First-principles data

* CH₃CHI/Ru(0001): optB88-vdW//rev-vdW-DF2 (remark: the same calculation in rev-vdW-DF2 missed its lab check) formation energy referenced to gas-phase CH₄, HI and H₂ 2.00 eV
* peroxo species hosting self-trapped holes (charge state +2) in amorphous In-Ga-Zn-O (cation composition 1:2:1), within a few Å of an O site at the valence band maximum, originally coordinated to three Zn atoms at 1.89, 1.92 and 1.94 Å, Fermi level at the CBM, referenced to the defect-free film: DD-PBE0 (remark: a learned potential made the glass; not checked against measurements, and a related check on crystals missed; one site in one model; includes a lasting rearrangement of the glass) ΔE_f (charge +2) 5.02 eV
* acac adsorbed on Mo(110), acac: acetylacetonate: rev-vdW-DF2 (remark: this method missed its lab check) formation energy referenced to gas-phase CH₄, H₂O and H₂ 2.21 eV
* interstitial F in amorphous InGaZnO4, at a site where it rests at charge -1 as a fluoride ion, with F bonded to Ga at 1.99 Å, Zn at 2.32 Å, Fermi level at the conduction band minimum, against ½F2: DD-PBE0 (remark: a learned potential made the glass; not checked against measurements; one site in one model) ΔE_f (charge -1) -3.67 eV
* CCCC adsorbed on Rh(111): rev-vdW-DF2 (remark: this method missed its lab check) formation energy w.r.t. CH₄(g) + H₂(g) 6.87 eV
* Si-terminated hexagonal MoSi₂(101̄1) with adsorbed SiH₃SiH₂SiH₂: rev-vdW-DF2 (remark: this method missed its lab check; a bond is so stretched that an adsorbate may be little more than its pieces; some starts fell apart, so it may be short-lived) formation energy w.r.t. SiH₄(g) + H₂(g) -1.15 eV
* atomic hydrogen adsorbed on iridium (111) with oxygen preadsorbed at 5.0 atoms/nm², periodic surface cell of 1.61 square nanometres: RPBE//rev-vdW-DF2 (remark: the same calculation in rev-vdW-DF2 missed its lab check on clean surfaces) formation energy E_f with respect to gaseous H₂ -0.25 eV
* CCHC surface species on C54-TiSi₂(131) with Si and Ti in the outermost layer (axis lengths a < b < c): optB88-vdW//rev-vdW-DF2 (remark: the same calculation in rev-vdW-DF2 missed its lab check) formation energy w.r.t. CH₄(g) + H₂(g) 3.50 eV
* PF₂ on Si-terminated Mo₃Si(110): r²SCAN+rVV10//rev-vdW-DF2 (remark: the same calculation in rev-vdW-DF2 missed its lab check) formation energy referenced to gas-phase HF, PH₃ and H₂ -1.84 eV